{"formula": "Sr2ScTaO6", "sg": "P4/mmm", "xc": "DFT (LDA)", "remark": "doubtful: it includes the strain energy of another functional's geometry", "formation energy [eV/atom]": -3.72}